{"compound": "dissociative attachment process e + WSCl₃ → Cl⁻ + WSCl₂ in the gas phase", "method": "B2GP-PLYP-D3(BJ)//ωB97X-D3(BJ)", "remark": "not checked against measurements; a ground state's spin is unsure", "thermochemical threshold E_th(0 K) [eV]": 0.49}
{"compound": "gas-phase ion-pair dissociation e⁻ + SeH(SH) → Se(SH)⁺ + H⁻ + e⁻", "method": "ωB97M-V//ωB97X-D3(BJ)", "remark": "not checked against measurements; a ground state's spin is unsure", "thermochemical threshold E_th(0 K) [eV]": 11.15}
{"compound": "reaction HfH₃(g) + e⁻ → HfH₂⁻(g) + H(g)", "method": "B2GP-PLYP-D3(BJ)//ωB97X-D3(BJ)", "remark": "not checked against measurements; spin-contaminated", "thermochemical threshold E_th(0 K) [eV]": 2.65}
{"compound": "gas-phase ion-pair formation e⁻ + SiMe2(SiH3) → SiMe(SiH3)⁺ + CH3⁻ + e⁻", "method": "ωB97M-V//ωB97X-D3(BJ)", "remark": "not checked against measurements", "thermochemical threshold E_th(0 K) [eV]": 10.36}
{"compound": "gas-phase dissociative ionization e⁻ + SiMe2F(NHSiMe3) → SiMe2F⁺ + NHSiMe3 + 2 e⁻", "method": "ωB97M-V//ωB97X-D3(BJ)", "remark": "not checked against measurements", "thermochemical threshold E_th(0 K) [eV]": 11.82}
{"compound": "reaction TiF₄(PH₃)(g) + e⁻ → TiF₄(g) + PH₃⁺(g) + 2e⁻", "method": "r²SCAN-D4//ωB97X-D3(BJ)", "remark": "not checked against measurements", "thermochemical threshold E_th(0 K) [eV]": 9.89}
{"compound": "the gas-phase dissociative ionization e⁻ + GaH3(thf) → GaH2(thf)⁺ + H + 2 e⁻", "system": "thf: tetrahydrofuran", "method": "ωB97M-V//ωB97X-D3(BJ)", "remark": "not checked against measurements", "thermochemical threshold E_th(0 K) [eV]": 8.72}
{"compound": "gas-phase dissociative ionization e⁻ + InMe2F → InMeF + CH3⁺ + 2 e⁻", "method": "ωB97M-V//ωB97X-D3(BJ)", "remark": "not checked against measurements", "thermochemical threshold E_th(0 K) [eV]": 12.43}